Computed values

Calculations on the gas-phase dissociation Cr(C6H6)(CO)3 → Cr(C6H6)(CO)2 + CO with PBE0-D3(BJ)//ωB97X-D3(BJ) (remark: not checked against measurements; the double hybrid and the other functionals disagree; a ground state's spin is unsure) yield a bond dissociation energy at 0 K of 2.00 eV.

Calculations on cleavage of the Si–C bond in Si(OSiH3)2(OH)-CH3, a molecular model of low-k organosilicate glass, by the NH2O⁻ ion in water (3 further explicit waters, etchant at 1 mol/L, associative path) with r2SCAN-D4/SMD//B3LYP-D4 (remark: this method missed its lab check) yield a reactant-complex free energy at 25 °C, referenced to the free reactants of -19.1 kJ/mol, a Gibbs energy of the first transition state relative to the separated reactants (2 Si-O bonds form and H transfer, 25 °C) of 106.3 kJ/mol, a ΔG of the adduct intermediate with respect to the separate reactants at 25 °C of 65.6 kJ/mol, a Gibbs energy at 25 °C of the second transition state, where the Si–C bond is cleaved and hydrogen is transferred, referenced to infinitely separated reactants of 118.2 kJ/mol and a Gibbs free energy change from the separated reactants to the product complex at 25 °C of -94.5 kJ/mol.

Calculations on the reaction TiCl* → Ti* + Cl* on Al-terminated Al3Ti(110) precovered with 5.7 Al(CH3) per nm² (1.4 nm² cell) with harmonic transition-state theory on r2SCAN+rVV10//rev-vdW-DF2 (remark: the same calculation in rev-vdW-DF2 missed its lab check on clean surfaces' barriers; the layer rearranges into a lower form than its reference; an adsorbed state may be short-lived; the layer has a lower arrangement that the search missed; the search may have missed a lower arrangement of the layer; no saddle, and the path may rise further) yield a log₁₀(k_−1/s⁻¹), reverse step, per site with θ = 1 for each reacting adsorbate, T = 300 °C of 6.4.

With rev-vdW-DF2, we obtain for the band of the Si-O stretch of OH bonded to Hf and Si (one mode per cell) at the reacting site after the step Ta-O-H* + HfCl4 → Ta-O-HfCl3* + HCl (earlier: TaCl5 binds at O-H and loses Cl as HCl, then H2O replaces the grafted group's Cl with OH, releasing HCl (four times)) on low-cristobalite SiO2(101) (single-silanol coverage: 4.9 nm⁻²) (1.6 nm² cell) (remark: such values missed their lab check in r2SCAN+rVV10; the product may have lower forms) a harm. freq. of 830 cm-1.

With r2SCAN with semicore states, we obtain for an O atom (bonded to 2 Ga and 1 Zn at 1.84 to 2.14 Å) in amorphous In-Ga-Zn oxide (In:Ga:Zn = 1:2:1) (defect-free, quenched sample 6) (remark: such values missed their lab check; a learned potential made the glass; the sign means little, as η is near 1) a C_Q(¹⁷O) of -4.63 MHz.

With HSE06 ΔSCF on r2SCAN geometries, we obtain for a Ga atom (neighbours O at 1.91, 1.93, 1.94, 2.03, 2.09 and 2.20 Å; nearest metal Ga at 2.78 Å; 3.76 Å from the defect) at an O vacancy (charge +2; the missing O was bonded to 3 Ga; nearest metals Ga at 1.9 Å, Ga at 2.2 Å, Ga at 2.6 Å, In at 2.8 Å and Ga at 3.1 Å) in amorphous indium-gallium oxide (1:2 In:Ga) (remark: not checked against measurements; a learned potential made the glass; includes a lasting rearrangement of the glass; without the cell's charged background, about 0.2 eV higher per unit of positive charge) a gallium 2p core-level binding energy minus its mean value in the film without defects of -0.10 eV.

With DD-PBE0 on HSE06 geometries, we obtain for B on Ga's site next to Fe on Ga's site in wurtzite GaN (P63mc) (charge 0, spin 5/2, about C1 symmetry) a total spin population on the B atoms of 0.01 electrons, a total spin population on the Fe atoms of 4.07 electrons, a total spin population on the Ga atoms of 0.11 electrons and a total spin population on the N atoms of 0.81 electrons.

With r2SCAN, we obtain for Ru on Ti's site in rutile TiO2 (P42/mnm) (net spin 1 μB at charge +3 and 2 μB at charge +2) (remark: depends on the cell's size) a generalised configuration coordinate offset ΔQ between the +3 and +2 charge states of 2.16 amu^½ Å and a maximum atomic displacement between charge states +3 and +2 of 0.10 Å.

With r2SCAN+rVV10, we obtain for anatase TiO2 with 1 Er for Ti and 1 interstitial H in 16 formula units (lowest arrangement found, stress-free, space group Pm) (remark: not checked against measurements) an Er effective coordination number of 5.9, a largest Er displacement magnitude u_max from ideal positions of 0.01 Å, a largest O displacement magnitude u_max from ideal positions of 0.53 Å, a mean hydrogen–ligand distance of 0.973 Å, a minimum bond length around H of 0.973 Å and a H effective coordination number of 1.

With r2SCAN+rVV10, we obtain for the ligand transfer F* + SiHCl(CH3)2 → Cl* + SiHF(CH3)2, which hands Cl to a top Li atom (originally bonded to 5 F) on LiF(100) (1.18 nm² cell) (remark: the product has a lower form) a bond distance of the new Cl–Li bond in the final state of 2.31 Å.

With RPBE//r2SCAN+rVV10, we obtain for the reaction N-H* + B(OMe)3 → N-B(OMe)2* + MeOH (first ligand exchange) on β-Si3N4(0001) slab with 6.0 NH2 and 6.0 NH surface sites per nm² (1.50 nm² cell) (remark: not checked against measurements) an energy of adsorption of the unreacted species (exothermic taken as negative) of 0.27 eV, an E(separated products) − E(separated reactants) of 0.48 eV, an energy of the adsorbed products relative to the separated reactants, prior to desorption of 0.75 eV and an energy required to desorb the gaseous product of -0.26 eV.

With rev-vdW-DF2, we obtain for an ordered monolayer of the amine C4H11N (R-NH2 → RNH2*, R = butyl) on bare TiC(100) (4.29 molecules per nm², 2 per cell) a N_gauche in the tails of 0 per cell, an average number of bonds formed with the substrate of 1 per molecule and a mean bonding distance between nitrogen in the molecule and titanium in the surface of 2.34 Å.

Calculations on a dangling bond of N3≡Ga• type near the GaN(0001)/Al2SiO5 interface (0.9 Å into the GaN from interface 1, the Ga face, (0001), of GaN against Al2SiO5, total charge 0, reaction: among the atoms of Ga• + H2, a step that breaks H-H and forms Ga-H) with RPBE (remark: one path at one site in one model; a more direct path may be much lower; the end was held apart, and is no minimum; not checked against measurements) yield a back-reaction barrier, Eb,rev of 0.18 eV.

With r2SCAN+rVV10, we obtain for the band of the antisymmetric C-H stretch of CH3 bonded to Al (2 modes per cell) at the reacting site after the step AlMe2(OiPr) → AlMe(OiPr)* + Me* on pristine Ru(0001) (1.0 nm² cell) (remark: not checked against measurements; the product may have lower forms) an out-of-plane IR intensity per cell of 1.8 km/mol.

Calculations on the surface reaction SiH3Cl_ad → SiH2Cl_ad + H_ad on Si-terminated CoSi2(111) in the presence of 5.4 coadsorbed Co per nm² (1.12 nm² cell) with optB88-vdW//rev-vdW-DF2 (remark: the same calculation in rev-vdW-DF2 missed its lab check on clean surfaces' barriers; DFT didn't follow the whole path; the top lies below the separated reactants or products) yield an activation barrier for the back reaction starting from separately adsorbed products of 0.16 eV and an ETS relative to the gas-phase reactant of -2.21 eV.

Calculations on an O vacancy next to S replacing O (VO–SO) in β-Ga2O3 (in its lowest form at each charge) with r2SCAN (remark: not checked against measurements) yield a relaxation volume at charge +2, Fermi level at the top of the valence band of 15.2 Å3, a ΔV_rel (q = +2, EF = EC) of 29.6 Å3, a rate of change of the formation energy with equibiaxial tensile strain in (001), charge +2, Fermi level at the top of the valence band of -145 meV/% and a first derivative of the defect formation energy with respect to tensile strain, [100] uniaxial stress, q = +2, Fermi level pinned at the top of the valence band of 20 meV/%.

Calculations on the gas-phase dissociative ionization e⁻ + Mg(SiMe3)Cl → Mg(SiMe3) + Cl⁺ + 2 e⁻ with B2GP-PLYP-D3(BJ)//ωB97X-D3(BJ) (remark: not checked against measurements) yield a thermochemical threshold Eth(0 K) of 17.71 eV.

With ωB97X-D3(BJ), we obtain for the gas-phase abstraction MoCp2Cl2 + CH3 → MoCp2Cl + CH3Cl a Hirshfeld stockholder charge on the first product's molybdenum atom of 0.41 e, a new C–Cl bond length in the second product of 1.77 Å, a BO_Mayer(C–Cl) of the new bond in product 2 of 0.97 and a Hirshfeld (stockholder) charge on the second product's C atom of -0.08 e.

Calculations on the band of the rock of SH2 bonded to Zn (mixed with the wag of SH2 bonded to Zn; 3 modes per cell) at the reacting site before the step S-H* + MoO2Cl2 → S-MoO2Cl* + HCl on zinc-blende ZnS(110) with 1 ML of H2S (one per surface Zn), one-third dissociated into SH and H (1.2 nm² cell) with r2SCAN+rVV10 yield an ω_harm (lowest mode of the band) of 586 cm-1, a harmonic wave number of the uppermost mode in the band of 603 cm-1, a harmonic vibrational frequency for an electric field normal to the surface of 592 cm-1 and a harmonic IR band position for light polarized parallel to the surface of 602 cm-1.

With RPBE//rev-vdW-DF2, we obtain for the N(CH3)2 adlayer on the Al-terminated NiAl(100) surface (1.0 nm² cell) (remark: not checked against measurements; a forced packing, past saturation) an adsorbate formation energy, averaged over all adsorbates at 7.0/nm², with respect to CH4(g), NH3(g) and H2(g) of 3.34 eV.

With HSE06-D3(BJ)//r2SCAN+rVV10, we obtain for the reaction O-H* + O-Al(OH)2* → (O)2Al(OH)* + H2O (condensation; following O-H* + AlMe3 → O-AlMe2* + CH4 and then O-AlMe2* + H2O → O-AlMe(OH)* + CH4 and then O-AlMe(OH)* + H2O → O-Al(OH)2* + CH4; the grafted Al is bonded to one O and one OH of the surface) on hydroxylated α-Al2O3(0001), with 15.3 bridging OH per nm² (1.37 nm² cell) (remark: not checked against measurements; the path ends above the lowest product, and the step's own rise may be far lower) a largest energy rise from any state to any later state along the reaction coordinate, including product desorption of 0.92 eV.

Calculations on interstitial hydrogen close to the interface of o-HfO2(100) with amorphous SiO2 (1.8 Å into the amorphous SiO2 from interface 1, bonded to 1 O at charge +1, bonded to 1 Si at charge -1) with TASK (remark: one site in one model; the same calculation in HSE06 missed its lab check) yield a (+1/-1) charge transition level above the VBM of orthorhombic HfO2 of 2.97 eV.

With PBEsol on r2SCAN+rVV10 geometries, we obtain for (001)-oriented polar orthorhombic Hf0.5Zr0.5O2 (space group Pca2_1) between short-circuited oxygen-terminated IrO2(100) electrodes (10 cation planes thick, ordered alloy, rutile IrO2 strained to fit the film, abrupt single-domain model, polarization counted from cubic fluorite) (remark: not checked against measurements; the film became distorted at an interface) an out-of-plane electric field Ez inside the film (negative if antiparallel to P) of -8.3 MV/cm.

With r2SCAN on HSE06 geometries, we obtain for W replacing Hf next to C replacing O (WHf–CO) in hafnium zirconium oxide HfZrO4 (Pc, no. 7) (polar orthorhombic phase, Hf and Zr in alternate (001) planes, charge -1, spin 1/2, on the O site with 1 Hf and 2 Zr at a mean 2.11 Å, about C1 symmetry, nucleus: Zr with 6 O at 2.05 to 2.25 Å and 1 C at 2.22 Å, 3.17 Å from the atom with the most spin) a Voronoi spin population of the atom of 0.012 electrons.

With ωB97M-V//r2SCAN+rVV10, we obtain for the ligand transfer F* + BI3 → I* + BFI2, which hands I to a top Zn atom (originally bonded to 4 F and 1 O) on fluorinated wurtzite ZnO(10-10), with 11.9 F per nm² (1.34 nm² cell) (remark: not checked against measurements; the surface is metastable, as it has a lower form) an adsorption energy of the unreacted molecule (negative = exothermic) of -1.48 eV, a ΔE_rxn (separated reactants → adsorbed products, before desorption) of -1.63 eV and an overall reaction energy for the lowest-energy surface structure found, separated reactants to separated products of -1.69 eV.

Calculations on the O interstitial near the SiO2/4H-SiC(11-20) interface (1.7 Å into the 4H-SiC from interface 2, bonded to 3 Si at charge +2, bonded to 1 C + 1 Si at charge -2, Fermi level at the VBM of 4H-SiC, against O2 molecules) with r2SCAN (remark: one site in one model; not checked against measurements) yield a defect formation energy in charge state 0 of -1.56 eV.

With LC-ωPBE-D3(BJ)/SMD//B3LYP-D4, we obtain for acid hydrolysis of the Si-O bond of Si(CF3)(OH)2-OSiH3 by H3O⁺ in water (cluster model of a low-k film or silane monolayer) (3 further explicit waters, etchant at 1 mol/L, associative path) (remark: this method missed its lab check; probably too high, as the hydronium must stay beside the bond) a ΔG‡ at 25 °C (maximum rise in G from the reactants or any prior minimum) of 87.1 kJ/mol and a log10 k (Eyring, per bond, k in s⁻¹, 25 °C, 1 M etchant) of -2.5.

Calculations on the band of the antisymmetric deformation of CH3 bonded to C (mixed with the scissor of CH2 bonded to two C; 2 modes per cell) at the reacting site after the step O-H* + Si(nPr)Cl3 → O-Si(nPr)Cl2* + HCl on hydroxylated monoclinic HfO2(-111), with 2.3 terminal OH and 2.3 bridging OH per nm² (1.3 nm² cell) with PBEsol (remark: not checked against measurements; the product may have lower forms) yield an out-of-plane IR intensity per cell of 0.9 km/mol.

With PBEsol on r2SCAN geometries, we obtain for vanadium replacing Ti in titanium nitride TiN (Fm-3m, no. 225) (rich limits set by the pure elements or spontaneous vacancies, ignoring other compounds) (remark: not checked against measurements) a V impurity formation energy in the Ti-rich limit, referenced to bulk V of 0.40 eV and a V impurity formation energy in the N-rich limit, referenced to bulk V of -2.13 eV.

Calculations on the aqueous ligand substitution [Ge(C2H4NO2)(OH)4]⁻ + C2H5NO2 → [Ge(C2H4NO2)2(OH)3]⁻ + H2O (ligand, in any protonation state: glycinate) with DLPNO-CCSD(T)/CBS//B3LYP-D4 plus ωB97M-V/SMD solvation with no outer waters (remark: not checked against measurements, and ωB97M-V/SMD's mean absolute error on binding constants is 9.3 log units) yield a log K value for the reaction at 25 °C of 0.4.

With optB88-vdW//rev-vdW-DF2, we obtain for Si2Cl6 adsorbed on Si-terminated tetragonal MoSi2(112) precovered with 3.0 (Cp) per nm² (1.65 nm² cell) (remark: the same calculation in rev-vdW-DF2 missed its lab check on clean surfaces; the search may have missed a lower arrangement of the layer; the clean surface's cell may differ in width) a coverage-induced change in adsorption energy from the clean surface (positive if weaker) of -0.12 eV.

With r2SCAN on PBEsol geometries, we obtain for randomly placed Ti atoms on Cu sites in Cu (Fm-3m) (12.0 per 100 lattice sites) a Fermi-level DOS per atom of 0.48 states/(eV atom).